| Crystal | Symmetry | Functional | Computed band gap Eg [eV] |
|---|---|---|---|
| tetragonal BaSrW2O8 | I-4 | r2SCAN-L | 4.54 |